GGA-PBEsol gives AgCuAl (C2/m) (+3% biaxial strain in the (001) plane, other dimensions held) an electronic DOS in a window of about ±0.2 eV centered on the Fermi energy of 0.253 states/eV per atom and a mean in-plane stress σ$_∥$ (positive = tensile) of 6.957 GPa. GGA-PBE predicts that vanadium pentasulfide (No. 10) (at p = 1.5 GPa) has an electronic DOS in a window of about ±0.2 eV centered on the Fermi energy of 0.512 states/eV per atom, a spin polarization near E$_F$ of 15.45 %, a largest local spin magnetic moment μ$_{spin}$ of 0.604 Bohr magnetons and an enthalpy with the I4/mmm phase taken as zero of -121.5 meV per atom. DFT-LDA gives YCu (Pm-3m) (at 4 GPa) an electronic DOS in a window of about ±0.2 eV centered on the Fermi energy of 0.573 states/eV per atom and an average v$_F$ of 5.965 10⁵ m/s. GGA-PBEsol predicts that ScTaNb$_2$Mn$_2$ (No. 44) (-3% equibiaxial strain in (001), other strain components zero) has an electronic DOS in a window of about ±0.2 eV centered on the Fermi energy of 0.689 states/eV per atom, a strain energy of 39.22 meV per atom and a mean in-plane stress σ$_∥$ (positive = tensile) of -13.65 GPa. DFT-LDA predicts that ZrNbSi$_2$ (No. 47) has an electronic DOS in a window of about ±0.2 eV centered on the Fermi energy of 0.575 states/eV per atom and an average v$_F$ of 5.125 10⁵ m/s. GGA-PBEsol gives NbSTe (No. 187) an electronic DOS in a window of about ±0.2 eV centered on the Fermi energy of 1.167 states/eV per atom. PW91 predicts that MgCuSn (F-43m) has an electronic DOS in a window of about ±0.2 eV centered on the Fermi energy of 0.354 states/eV per atom and an average v$_F$ of 9.684 10⁵ m/s. DFT-LDA gives Fe$_2$SSe (No. 99) an electronic DOS in a window of about ±0.2 eV centered on the Fermi energy of 0.639 states/eV per atom and an average v$_F$ of 2.750 10⁵ m/s. rSCAN predicts that YCu$_2$PS$_2$ (No. 139) has an electronic DOS in a window of about ±0.2 eV centered on the Fermi energy of 0.842 states/eV per atom. PBEsol+D3(BJ) predicts that thallium triiodide (No. 139) (remark: doubtful) has an electronic DOS in a window of about ±0.2 eV centered on the Fermi energy of 0.553 states/eV per atom and an average v$_F$ of 7.502 10⁵ m/s. GGA-PBEsol gives FeCo$_2$Sn$_3$ (No. 65) ([100] axis strained uniaxially by +1%) an electronic DOS in a window of about ±0.2 eV centered on the Fermi energy of 1.061 states/eV per atom, a spin polarization near E$_F$ of -56.76 %, a largest local spin magnetic moment μ$_{spin}$ of 1.478 Bohr magnetons, a strain energy of 0.947 meV per atom and a uniaxial normal stress (compression negative) of 1.782 GPa. PW91 predicts that WAs (No. 109) has an electronic DOS in a window of about ±0.2 eV centered on the Fermi energy of 0.627 states/eV per atom and an average v$_F$ of 4.092 10⁵ m/s.